First-principles data

Formula, Space group, Case, Functional, Result
CuRbCl3(100) surface, "I4/mcm, no. 140", 14.1 Å thin film, PBEsol, electron work function 6.29 eV
Ta4Pd, P-1, -, EAM (force field), atomic volume 17.9 Å^3/atom